compound & method & remark & glass-limit thermal conductivity at 300 K from Cahill's formula [W/m-K] & Cahill-Pohl minimum thermal conductivity at high temperature [W/m-K] & longitudinal speed of sound [km s⁻¹] & transverse sound velocity v$_t$ [km s⁻¹] \\
\hline
amorphous Sn-In-Ge-O (cation ratio Sn:In:Ge = 50:30:20) & r²SCAN+rVV10 & a learned potential made the glass & 0.92 & 1.0 & 4.97 & 2.57 \\
amorphous antimony-tellurium-selenium (5 at.% Sb, 47 at.% Te and 48 at.% Se) & r²SCAN+rVV10 & a learned potential made the glass; its conductivities tend to be high & 0.23 & 0.24 & 2.13 & 1.14 \\